1. GeInO7SiY (#1), +2% biaxial strain parallel to (001): PBE electron effective mass 0.40 m_e
2. HfZr3O8 (C222): mBJ electron effective mass 0.81 m_e
3. Br2H4MnO2 (#12): r2SCAN (remark: not the ground state; doubtful) electron effective mass 1.84 m_e
4. KO6Ti2Y (#123), using the KYSn2O6 cell parameters: PBE (remark: doubtful) electron effective mass 0.67 m_e
5. GeN2Sn (#46), +0.5% biaxial strain parallel to (001): PBE+D3 (remark: doubtful: the differences between the cells may be largely numerical noise or rounding) electron effective mass 0.27 m_e
6. chalcopyrite AgAlSe2 (I-42d): LDA electron effective mass 0.11 m_e
7. CdZnS2 (P3m1), +3% uniaxial strain along [11-20]: GLLB-SC electron effective mass 0.18 m_e
8. HfLi2O6W (#5), -1.6% uniaxial strain parallel to [001]: PBE (remark: doubtful) electron effective mass 2.51 m_e
9. HfS4Zr, ultrathin sheet: WC (remark: doubtful) electron effective mass 0.49 m_e
10. HfO8Si3 (#5): r2SCAN+rVV10 electron effective mass 0.61 m_e
11. GeSi5 (Imm2), +1.2% shear strain between [100] and [001]: r2SCAN (remark: doubtful) electron effective mass 0.27 m_e
12. GaN4ScY2 (#166), -3% uniaxial strain parallel to [1-100]: mBJ (remark: doubtful) electron effective mass 0.46 m_e